Computed values

crystal; space group; system; functional; result
(11-1)-oriented CsGaTe2 surface; #15; Cs-terminated, with Te and Cs2Te2 beneath; r²SCAN+rVV10; shift of the outer Cs atoms toward the vacuum, relative to the slab midplane 0.38 Å
(001)-oriented La3Ta2N6 surface; #139; N-terminated, with La beneath; DFT-r2SCAN; shift of the outer N atoms toward the vacuum, relative to the slab midplane -0.03 Å
Sr3TiO5; I4/mcm; (111) surface, ending in half a plane of Sr2Ti2 over SrO3; DFT-r2SCAN; "shift of the outer Ti atoms toward the vacuum, relative to the slab midplane 0.09 Å; shift of the outer Sr atoms toward the vacuum, relative to the slab midplane -0.46 Å"
TmRhGe; Pnma; (100) surface, ending in half a plane of Tm over Rh; DFT-r2SCAN; shift of the outer Tm atoms toward the vacuum, relative to the slab midplane -0.20 Å
Li2Tm3Ge3; Cmcm; (001) surface, ending in Ge over Li; DFT-r2SCAN; shift of the outer Ge atoms toward the vacuum, relative to the slab midplane -0.10 Å
(001)-oriented FeNi2 surface; #12; terminated by half a plane of Ni, with Fe beneath; DFT-r2SCAN; shift of the outer Ni atoms toward the vacuum, relative to the slab midplane -0.17 Å
(001)-oriented Ga(SO4)F surface; #15; terminated by half a plane of Ga, with O beneath; DFT-r2SCAN; shift of the outer Ga atoms toward the vacuum, relative to the slab midplane -1.65 Å
(010)-oriented Cu2Fe2Ge4O13 surface; #11; terminated by half a plane of Cu, with Fe, 4 O, Ge4O5, 4 O, Fe, 2 Cu and Fe beneath; r²SCAN+U; shift of the outer Cu atoms toward the vacuum, relative to the slab midplane -1.09 Å
(001)-oriented Rb2CuBr2Cl2 surface; #64; Cl-terminated, with Rb2CuBr2 beneath; r²SCAN+rVV10; shift of the outer Cl atoms toward the vacuum, relative to the slab midplane -0.06 Å
(10-1)-oriented Nb2NiP surface; #11; Ni-terminated, with Nb beneath; DFT-r2SCAN; shift of the outer Ni atoms toward the vacuum, relative to the slab midplane -0.05 Å
(112)-oriented TiIrPtAl surface; #119; TiIrPtAl-terminated, with TiIrPtAl beneath; DFT-r2SCAN; "shift of the outer Pt atoms toward the vacuum, relative to the slab midplane -0.10 Å; shift of the outer Ir atoms toward the vacuum, relative to the slab midplane -0.15 Å; shift of the outer Al atoms toward the vacuum, relative to the slab midplane 0.05 Å; shift of the outer Ti atoms toward the vacuum, relative to the slab midplane -0.01 Å"
PrCuSn2; Cmcm; (001) surface, ending in PrCuSn2 over PrCuSn2; DFT-r2SCAN; "shift of the outer Pr atoms toward the vacuum, relative to the slab midplane -0.26 Å; shift of the outer Cu atoms toward the vacuum, relative to the slab midplane -0.24 Å"
LaScF6; Fm-3m; (110) surface, ending in 2 F over LaScF2; DFT-r2SCAN; shift of the outer F atoms toward the vacuum, relative to the slab midplane -0.10 Å
(103)-oriented K2Mn(SO4)2·2H2O surface; #2; O4H-terminated, with OH beneath; r²SCAN+U; shift of the outer H atoms toward the vacuum, relative to the slab midplane 0.58 Å
PuIn3; Pm-3m; (110) surface, ending in half a plane of PuIn over 2 In; DFT-r2SCAN; "shift of the outer Pu atoms toward the vacuum, relative to the slab midplane -0.02 Å; shift of the outer In atoms toward the vacuum, relative to the slab midplane -0.02 Å"
(111)-oriented ScPt2In surface; #225; terminated by half a plane of In, with Pt beneath; DFT-r2SCAN; shift of the outer In atoms toward the vacuum, relative to the slab midplane -0.12 Å
(110)-oriented Cu3Al surface; #123; terminated by half a plane of Cu, with CuAl beneath; DFT-r2SCAN; shift of the outer Cu atoms toward the vacuum, relative to the slab midplane -0.23 Å
(01-12)-oriented Cs2NaCrF6 surface; #166; Cs-terminated, with F beneath; r²SCAN+U; shift of the outer Cs atoms toward the vacuum, relative to the slab midplane -0.24 Å
(100)-oriented CoPt surface; #51; CoPt-terminated, with CoPt beneath; DFT-r2SCAN; "shift of the outer Co atoms toward the vacuum, relative to the slab midplane -0.08 Å; shift of the outer Pt atoms toward the vacuum, relative to the slab midplane 0.02 Å"
(101)-oriented SrAu4Cd2 surface; #139; terminated by half a plane of Sr, with Cd beneath; DFT-r2SCAN; shift of the outer Sr atoms toward the vacuum, relative to the slab midplane -0.35 Å
(001)-oriented Ti2Mo2Ru surface; #139; terminated by half a plane of Ru, with Ti beneath; DFT-r2SCAN; shift of the outer Ru atoms toward the vacuum, relative to the slab midplane -0.29 Å
(10-11)-oriented D019 WIr3 surface; #194; WIr-terminated, with 2 Ir beneath; DFT-r2SCAN; "shift of the outer W atoms toward the vacuum, relative to the slab midplane -0.23 Å; shift of the outer Ir atoms toward the vacuum, relative to the slab midplane -0.13 Å"
LuV2O6; P-1; (100) surface, ending in O over O and V; r²SCAN+U; shift of the outer O atoms toward the vacuum, relative to the slab midplane -1.12 Å
(010)-oriented CrVO4-type indium(III) phosphate surface; -; terminated by half a plane of In, with 2 O beneath; DFT-r2SCAN; shift of the outer In atoms toward the vacuum, relative to the slab midplane -1.43 Å
(100)-oriented MgFeF4 surface; #65; F-terminated, with MgFeF2 beneath; r²SCAN+U; shift of the outer F atoms toward the vacuum, relative to the slab midplane -0.02 Å
(100)-oriented Zr4ON surface; #109; Zr-terminated, with Zr2ON beneath; DFT-r2SCAN; shift of the outer Zr atoms toward the vacuum, relative to the slab midplane -0.18 Å
Cu3VSe4; P-43m; (100) surface, ending in half a plane of Cu over 2 Se; DFT-r2SCAN; shift of the outer Cu atoms toward the vacuum, relative to the slab midplane -0.31 Å
(001)-oriented La3Nb2N6 surface; #139; N-terminated, with La beneath; DFT-r2SCAN; shift of the outer N atoms toward the vacuum, relative to the slab midplane -0.02 Å
(010)-oriented super-Cmcm indium(III) antimonide surface; -; In2Sb2-terminated, with InSb beneath; r²SCAN+rVV10; "shift of the outer In atoms toward the vacuum, relative to the slab midplane -0.34 Å; shift of the outer Sb atoms toward the vacuum, relative to the slab midplane 0.10 Å"
(10-11)-oriented beta-moly disilicide surface; #180; terminated by half a plane of Si, with Si beneath; DFT-r2SCAN; shift of the outer Si atoms toward the vacuum, relative to the slab midplane -0.11 Å
(10-2)-oriented gamma-tungstic oxide surface; -; W-terminated, with O beneath; DFT-r2SCAN; shift of the outer W atoms toward the vacuum, relative to the slab midplane -1.01 Å
(100)-oriented Zr3Zn surface; #223; terminated by half a plane of Zr, with Zr2Zn beneath; DFT-r2SCAN; shift of the outer Zr atoms toward the vacuum, relative to the slab midplane -0.17 Å